First-principles data

| Formula | Space group | Functional | Result |
|---|---|---|---|
| IrInO$_{4}$ | I4$_{1}$md | HSE | computed smallest valence-to-conduction band separation at the same k-point 1.19 eV |
| GaCo$_{4}$Ti | F$\bar{4}$3m | r²SCAN | average volume per atom 12.3 Å^3/atom |
| Sn$_{2}$Ru$_{2}$LaCa | P4mm | r²SCAN | elastic modulus c$_{11}$ 144 GPa; elastic modulus c$_{12}$ 60.3 GPa; elastic modulus c$_{13}$ 32.7 GPa; elastic modulus c$_{33}$ 99.1 GPa; elastic modulus c$_{44}$ 20.0 GPa; elastic modulus c$_{66}$ 70.3 GPa |
| CaLiP$_{3}$O$_{9}$ | P$\bar{1}$ | HSE | computed smallest valence-to-conduction band separation at the same k-point 7.77 eV; computed E$_{g}$ (with SOC) 7.74 eV |
| Zn4Ga9Al11 | Cmmm | r²SCAN | ρλ along the worst axis 10.9 ×10⁻¹⁶ Ω m² |
| Gd$_{2}$CaB$_{10}$O$_{19}$ | C2 | r²SCAN | E$_{hull}$ 0.0 meV per atom; cohesive energy of the solid 6.83 eV/atom; density 4.03 g/cm³ |
| Sr2CaBiO6 | R-3 | r²SCAN | DOS at the Fermi level (SOC included) 0.64 per eV per atom |
| Rh$_{3}$EuC | Pm$\bar{3}$m | r²SCAN | elastic modulus c$_{11}$ 296 GPa; elastic modulus c$_{12}$ 141 GPa; elastic modulus c$_{44}$ 61.1 GPa |